| Compound | Symmetry | Method | Result |
|---|---|---|---|
| Sc2H2FBr3 | P3m1 | r2SCAN+D3(BJ) | lowest optical phonon at the zone centre (negative if imaginary) 23.06 cm⁻¹ |
| LiHTe | Ama2 | LDA | lowest optical phonon at the zone centre (negative if imaginary) 53.87 cm⁻¹; mean electronic relative permittivity 4.545; long-wavelength refractive index (mean over directions) 2.132 |